Computed values

| Formula | Symmetry | System | Method | Remark | Result |
|---|---|---|---|---|---|
| Co1 Ru7 | P4/mmm, tetragonal | +0.8% uniaxial strain along [001] | GFN1-xTB (tight binding) | - | E(ε) − E(0) 0.854 meV atom⁻¹; uniaxial stress σ (positive in tension) 2.045 GPa |
| ZnCdO2 | P4/mmm | +3.6% biaxial strain in the (100) plane, other dimensions held | MACE-MPA-0 (machine-learned potential) | - | E(ε) − E(0) 29.09 meV atom⁻¹; avg. in-plane stress (+ = tension) 9.805 GPa |
| In2TeSe | - | sheet, -1% uniaxial strain in its plane, at right angles to a shortest lattice vector | DFT (r2SCAN) | - | E(ε) − E(0) 0.575 meV atom⁻¹; σ2D (uniaxial, tensile positive) -0.490 N/m |
| Se4 Sn1 Zr1 | P-3m1, trigonal | +2% biaxial strain in the (0001) plane | PBE+D3(BJ) | - | E(ε) − E(0) 7.305 meV atom⁻¹; avg. in-plane stress (+ = tension) 2.403 GPa |
| demicheleite-(I) (BiSI) | - | -4.5% uniaxial strain along [100] | DFT-LDA | doubtful: it relaxed to a cell whose proportions differ from the given one's by over 8% | E(ε) − E(0) 8.976 meV atom⁻¹; uniaxial stress σ (positive in tension) -2.242 GPa |
| B6 P1 | R-3m, rhombohedral | +1% uniaxial strain along [0001], other dimensions held | DFT (PBE) | - | E(ε) − E(0) 1.052 meV atom⁻¹; uniaxial stress σ (positive in tension) 3.974 GPa |
| ordered CdSe0.5Te0.5 | P3m1, trigonal | +2.25% biaxial strain in the (0001) plane | SevenNet-l3i5 (machine-learned potential) | - | E(ε) − E(0) 6.738 meV atom⁻¹; avg. in-plane stress (+ = tension) 1.416 GPa |
| SrZn13 | Fm-3c | -2% biaxial strain in the (001) plane | MACE-MPA-0 (machine-learned potential) | - | E(ε) − E(0) 5.850 meV atom⁻¹; avg. in-plane stress (+ = tension) -2.960 GPa |
| Al3 Ga3 N2 P4 | Cm, monoclinic | +1.6% biaxial strain in the (010) plane, other dimensions held | DFT-LDA | doubtful | E(ε) − E(0) 6.647 meV atom⁻¹ |
| Pd | Fm-3m | -0.5% uniaxial strain along [111] | PET-OMAD-S (machine-learned potential) | - | E(ε) − E(0) 0.189 meV atom⁻¹; uniaxial stress σ (positive in tension) -0.867 GPa |
| Ca1 Fe1 O6 Si2 | C2/c, monoclinic | -1% biaxial strain in the (100) plane | PET-OMat-S (machine-learned potential) | - | E(ε) − E(0) 1.083 meV atom⁻¹; avg. in-plane stress (+ = tension) -1.534 GPa |
| Bi1 Fe1 La1 O6 Sc1 | R3, rhombohedral | +1.6% biaxial strain in the (0001) plane | SevenNet-l3i5+D3(BJ) (machine-learned potential) | - | E(ε) − E(0) 5.499 meV atom⁻¹; avg. in-plane stress (+ = tension) 4.346 GPa |